Simulation summary

Within r2SCAN+rVV10, monoclinic WSn3O6 (C2/c, #15) is found to have a magnetic moment of 0.0 μB/atom.

trigonal CuCaLiF6 (P-31c, #163) was studied in r2SCAN (remark: the magnetic order is undecided), where its magnetic moment equals 0.2 μB/atom.